Computed values

At the r2SCAN meta-GGA level, monoclinic ZrO2 shows a theoretical density of 5.78 g/cm^3, an energy above the convex hull of competing phases of -364 meV atom⁻¹ and a cohesive energy (E_coh) of 7.53 eV atom⁻¹. Experimentally, it has a density of 5.7 g/cm³ (monoclinic, given as specific gravity) and a cohesive energy of 7.562 eV per atom (monoclinic, 0 K).